Simulation summary

rev-vdW-DF2 run on HI(ads) → H(ads) + I(ads) over Mo(110) at 3.6 nm⁻² PF3 precoverage, surface cell area 1.12 nm² (remark: this method missed its lab check on clean surfaces' barriers; any barrier to entering the layer is left out; the saddle is mainly another motion than the bond's breaking) finished: saddle-point energy with respect to the gaseous reactant = -0.99 eV
rev-vdW-DF2 run on surface reaction N2H4(ads) → 2 NH2(ads) on Ru(10-15) with C2H5 preadsorbed at a coverage of 5.9 nm⁻², surface cell area 1.35 nm² (remark: this method missed its lab check on clean surfaces' barriers; the layer has a lower arrangement that the search missed; the layer rearranges into a higher form than its reference, and a lower one may exist; the search may have missed a lower arrangement of the layer; any barrier to entering the layer is left out) finished: saddle-point energy with respect to the gaseous reactant = -0.31 eV
RPBE//rev-vdW-DF2 run on the reaction Rh(cod)(Cp)* → Rh(Cp)* + cod* on Rh(211) precovered with 1.1 (Cp) per nm², 1.78 nm² cell, cod: 1,5-cyclooctadiene (remark: DFT didn't follow the whole path) finished: saddle-point energy with respect to the gaseous reactant = 1.50 eV